First-principles data

Formula & Case & Functional & Remark & Result \\
\hline
hydroxylated α-cristobalite SiO$_2$(101) with 4.9 single silanols per nm² & reaction O-H* + SiH2(NEt2)2 → O-SiH2(NEt2)* + HNEt2 (first ligand exchange), 1.63 nm² surface cell & ωB97M-V//r2SCAN+rVV10 with a CCSD(T) cluster correction & not checked against measurements & E$_{ads}$ of the unreacted molecule (negative = bound) -1.04 eV; energy of the separated products relative to the separated reactants -1.04 eV; reaction energy ΔE, separated reactants → adsorbed products (before desorption) -1.48 eV; desorption energy of the volatile product 0.45 eV \\
Cl-terminated Si(100)-(2×1) (one Cl per dimer atom) & etch step (*Si)2(*SiCl)Si• + CF4(g) → (*Si)2(*SiCl)SiF + CF3(g) (the dangling bond taking F from CF4), 1.18 nm² surface cell & r2SCAN+rVV10 & not checked against measurements & adsorption energy ΔE$_{ads}$ of the unreacted species (more negative = more strongly bound) -0.17 eV; ΔE$_{rxn}$ with reactants and products at infinite separation -0.24 eV; energy of the adsorbed products relative to the separated reactants -0.43 eV; E$_{des}$ of the gaseous product 0.19 eV \\
Si$_{0.5}$Ge$_{0.5}$(100) with each Si–Ge dimer capped by OH at Si and H at Ge, alternating sides along the row & etch step (*Ge)(*GeH)(*Si)Si(OH) + HBr(g) → (*Ge)(*GeH)(*Si)SiBr + H2O(g) (HBr replacing OH), Si site with initial bond lengths Si–O 1.66 Å, Si–Si 2.36 Å, Si–Ge 2.40 and 2.47 Å, cleavage of the 1.66 Å bond, 1.22 nm² surface cell & HSE06-D3(BJ)//r2SCAN+rVV10 & not checked against measurements; one random arrangement of the alloy & adsorption energy ΔE$_{ads}$ of the unreacted species (more negative = more strongly bound) -0.49 eV; ΔE$_{rxn}$ with reactants and products at infinite separation -0.45 eV; energy of the adsorbed products relative to the separated reactants -0.81 eV; E$_{des}$ of the gaseous product 0.36 eV \\
Ge(001) surface with a 2×1 surface unit cell and H termination & reaction Si3H8(g) + H* → SiH3* + Si2H6(g) (exchange with a surface group; the molecule's Si atom gives one of its own H atoms to the leaving group, and takes the surface's) at a surface Ge atom, 2.56 nm² surface cell & rev-vdW-DF2//r2SCAN+rVV10 & not checked against measurements & E$_{ads}$ of the unreacted molecule (negative = bound) -0.43 eV; energy of the separated products relative to the separated reactants -0.38 eV; reaction energy ΔE, separated reactants → adsorbed products (before desorption) -0.64 eV; desorption energy of the volatile product 0.27 eV \\
β-Si$_3$N$_4$(0001) (NH$_2$: 6.0 nm⁻², NH: 6.0 nm⁻²) & etch step (*N)2ZrF2 + H2O(g) → (*N)ZrF2(OH) + *NH (H2O breaking the Zr-N back bond; once the site has reacted with 1 HF; Zr in place of the reacting Si atom; the site also has a dative bond to *NH; the site also has a dative bond to *NH2), 1.50 nm² surface cell & HSE06-D3(BJ)//r2SCAN+rVV10 & not checked against measurements & adsorption energy ΔE$_{ads}$ of the unreacted species (more negative = more strongly bound) -0.61 eV; energy of the product state with respect to the non-interacting reactants -0.57 eV \\